Computed values

Formula; Symmetry; System; Method; Remark; Result
rutile titanium(IV) oxide; P4_2/mnm; W_Ti center, charge +1, spin 1/2, about D2h symmetry, nucleus: Ti with 6 O at 1.94 to 2.00 Å, 3.6 Å from the atom with the most spin, mean of 4 alike; PBEsol on HSE06 geometries; -; atomic spin population (Voronoi partitioning) 0.025 electrons
[Cu(C3H2O4)(H2O)2]⁻ anion in water; -; "T-shaped, singlet, ligand bound by 1 carboxyl O; ligand, in any protonation state: malonate"; ωB97M-V/SMD//B3LYP-D4 with no outer waters; -; "Wiberg index of the copper–carboxyl oxygen bond 0.23; minimum copper–water Wiberg bond index 0.06; largest Cu–O(water) Wiberg bond index 0.17"
the gas-phase dissociation SiCl3(OPh) → SiCl3 + OPh; -; -; r²SCAN-D4//ωB97X-D3(BJ); not checked against measurements; bond dissociation energy at 0 K 3.86 eV
H-terminated Ge(001)-(2×1) except at the reaction site; -; "reaction SiH3* + H* → SiH2* + H2(g) (elimination from an adsorbed fragment; the group's H leaves with the other site's H) at neighbouring atoms of two dimers in one row (Ge-SiH3 and Ge-H), cell cross-section 2.56 nm² parallel to the surface"; r²SCAN+rVV10; not checked against measurements; best-site reaction energy, products separated 1.09 eV
methylated silica glass (SiCOH) with three Si atoms per methyl group (simulation cell Si30C10O55H30); -; one Ne atom, saddle-point configuration at the bottleneck of a single glass model, ring made of 11 Si and 11 O, centered 1.74 Å from the nearest atom of the undeformed glass, closest gas–glass pair Ne–H at 2.16 Å; r²SCAN+rVV10; the glass is a bond-switching model; "guest harm. vib. freq. (highest, glass fixed) 250 cm-1; 2nd highest harmonic vibrational wavenumber of the guest in the rigid glass 90 cm-1"
α-quartz SiO2; P3221; C on O's site, charge -1, spin 1/2, about C1 symmetry, nucleus: C with 2 Si at 1.74 Å, part of the defect and with the most spin; PBEsol on HSE06 geometries; -; "isotropic ¹³C hyperfine coupling constant 44.0 MHz; anisotropic ¹³C HFC A_aniso (A∥ = A_iso + 2A_aniso) 61.4 MHz; atomic spin population (Voronoi partitioning) 0.774 electrons"
one Mn atom on free-standing graphene with a four-atom hole (one C and its three neighbours) whose 6 rim atoms each carry one H; -; -; HSE06+rVV10 on r²SCAN+rVV10 geometries; "not checked against measurements; assumes that the spin changes freely"; ΔE‡ for passage through the sheet, relative to the landing site 1.44 eV
zinc-blende Si0.5Ge0.5; -; S_Si center, ordered alloy, ground-state structure in each charge state; DD-r²SCAN; not checked against measurements; triply degenerate eigenvalue of the elastic dipole tensor (q = +1, EF = Ev, > 0 for dilatation of the crystal) 2.4 eV
CuAu-I ordered In0.5Ga0.5As; P-4m2; interstitial Be (Be_i) diffusion, an ordered alloy, path: the lowest for long-range travel within one plane, charge +2; DFT (r2SCAN); not checked against measurements; diffusion barrier 0.96 eV
gas-phase reaction Cu(Me-amd)2 → Cu(Me-amd) + Me-amd; -; Me-amd: N,N'-dimethylacetamidinato; a collision-limit estimate on ωB97M-V//PBE0-D3(BJ); not checked against measurements; "log10 of an upper bound on the high-pressure rate constant in s⁻¹ at 200 °C -10.4; log10 of an upper bound on the high-pressure rate constant in s⁻¹ at 300 °C -5.1; log10 of an upper bound on the high-pressure rate constant in s⁻¹ at 400 °C -1.4"
isolated slab with 8 metal-atom layers built from bulk ferroelectric Pca21 HfO2 in the (110) orientation; -; polarization along c, NH substituted for O on both surfaces, 3 per surface per 36 Å² cell; LDA on r²SCAN+rVV10 geometries; "not checked against measurements; sensitive to the arrangement of H"; abs. face-to-face vacuum-level offset 0.01 eV
the gas-phase ion-pair formation e⁻ + Nb(NtBu)Cl → Nb(NtBu)⁺ + Cl⁻ + e⁻; -; -; PBE0-D3(BJ)//ωB97X-D3(BJ); not checked against measurements; 0 K thermochemical limit for the reaction 7.60 eV
a C dangling bond (backed by three Si) near the interface of SiO2 on the polar faces of 4H-SiC; -; 0.8 Å into the 4H-SiC from interface 2, the C face, (000-1), of 4H-SiC against SiO2, total charge 0, reaction: C• + HF → C-F + H; r²SCAN + harmonic transition-state theory; "one path at one site in one model; only H's modes are counted; no tunnelling; not checked against measurements"; "kf,H/kf,D at 125 °C 6.4; kf,H/kf,D at 400 °C 2.9; reverse H/D kinetic isotope effect at 125 °C 1.3; reverse H/D kinetic isotope effect at 400 °C 1.4"
aq. Br2 oxidation of InCl2(H2O)-NH2 (In-N bond, InN cluster model); -; 3 further explicit waters, etchant at 1 mol/L; PBE0-D3(BJ)/SMD//B3LYP-D4; "this method missed its lab check; includes the metal's uptake of water; the metal may hold too few waters"; "complexation free energy at 25 °C (reactant complex minus separated reactants) 14.4 kJ/mol; ΔG of the product complex vs. separated reactants (25 °C) -33.9 kJ/mol"
the gas-phase dissociative ionization e⁻ + Mo(NtBu)Br2 → Mo(NtBu)Br + Br⁺ + 2 e⁻; -; -; ωB97M-V//ωB97X-D3(BJ); not checked against measurements; 0 K thermochemical limit for the reaction 15.28 eV
rhombohedral yttrium oxide fluoride; -; Ta_Y center, under the most favourable growth conditions for the dopant, Δμ_Ta = 0 eV and Δμ_Y = -3.03 eV relative to the elemental phases; r²SCAN with HSE06 band edges; "an unsure finite-size correction; not checked against measurements"; E_form at the VBM (q = -4) 28.11 eV
gas-phase reaction GeH4 + H2O → GeH3(OH) + H2; -; -; PBE0-D3(BJ); "not checked against measurements; the barrier from the reactants' complex may be much higher"; "one-step barrier height in enthalpy at 298 K with respect to the free reactants 184.9 kJ/mol; Eyring activation entropy of one step at 298 K and 1 bar, with separated reactants as reference -118 J/(mol K)"
reaction CCCC* → 2 C2* on Ni-terminated δ-Ni2Si(100) (axes b < a < c); -; -; r²SCAN+rVV10//rev-vdW-DF2; not checked against measurements; reaction energy at infinite separation of the adsorbed species -0.31 eV
hydroxylated α-Al2O3(0001) (15.3 bridging OH/nm²); -; "band of the bend of OH bonded to two Al (mixed with the rock of CH3 bonded to Si; the 2nd highest in wavenumber of 3 such; 2 modes per cell) at the reacting site after the step O-H* + SiMe3Cl → O-SiMe3* + HCl, cell covering 1.4 square nanometres"; DFT (PBEsol); "not checked against measurements; the product may have lower forms; rough, from few k-points"; in-plane infrared intensity Ix + Iy per cell 370 km/mol
gas-phase reaction OsCp2 + NH3 → OsCp(NH2) + CpH; -; -; transition-state theory on PBE0-D3(BJ); "not checked against measurements; the saddle lies below the separated products; the barrier from the reactants' complex may be much higher"; "log10 of the rate per molecule in s⁻¹ at a co-reactant partial pressure of 100 Pa and 200 °C -22.2; log10 of the rate per molecule in s⁻¹ at a co-reactant partial pressure of 100 Pa and 300 °C -16.5; log10 of the rate per molecule in s⁻¹ at a co-reactant partial pressure of 100 Pa and 400 °C -12.5"
aqueous cleavage of the Si-O bond of SiH-O at a corner of the cage Si4O6, whose other corners bear H (a cluster model of hydrogen silsesquioxane) by water; -; +3 explicit H2O, pure H2O, associative; PBE0-D3(BJ)/SMD//B3LYP-D4; this method missed its lab check; "Gibbs energy of activation at 25 °C taken as the largest increase from the reactants or any preceding minimum 46.6 kJ/mol; log10 of the Eyring rate constant per bond (s⁻¹) in pure water at 25 °C 4.6"
*CH3C(O)CC(CH3)O → *CH3CCC(CH3)O + *O on RuAl(100) (Al-terminated); -; -; r²SCAN+rVV10//rev-vdW-DF2; not checked against measurements; reaction energy at infinite separation of the adsorbed species 0.63 eV
Pca2₁ ZrO2 with In on 6.25% and Nb on 6.25% of the cation sites; -; zero pressure, one Zr28In2Nb2O64 SQS; DFT (r2SCAN); not checked against measurements; "B_VRH 192 GPa; isotropic aggregate shear modulus, (GV + GR)/2 101 GPa"
polar orthorhombic (Pca21) Hf0.5Zr0.5O2; -; (001) film at -3% biaxial strain, one quasi-random Hf16Zr16O64 cell, uniform polarization reversal with oxygen crossing the cation planes, through Pbcm; DFT-LDA; "the same calculation in r2SCAN+rVV10 missed its lab check; real films switch at far lower fields"; "Ec,int from the path's maximum slope, forward direction 20.3 MV/cm; backward-switching intrinsic Ec, from the steepest gradient of the energy–polarization path 20.5 MV/cm"